Calculated properties

(010) ScBiS2 surface (C2/c), film 5.5 angstroms in thickness | DFT (r2SCAN) | average nearest-neighbour interatomic distance 2.555 Å | film thickness (nucleus to nucleus) 3.805 Å | min. internuclear distance 2.451 Å